Computed values

indium monoselenide, free-standing 2D crystal, uniaxial strain of +1.6% parallel to the shortest primitive vector, no Poisson relaxation
functional: r²SCAN
mean nearest-neighbour (NN) spacing: 2.654 Å
thickness between the outermost atoms: 5.294 Å
shortest In–X distance (X in the first shell): 2.654 Å
distance from In to its farthest first-shell neighbor: 2.799 Å

PtFeSi (P6$_3$/mmc, hexagonal), lattice fixed to that of FeNiSi
functional: PBEsol
mean nearest-neighbour (NN) spacing: 2.312 Å
⟨d⟩ from the Pt site to its 11 NNs: 2.452 Å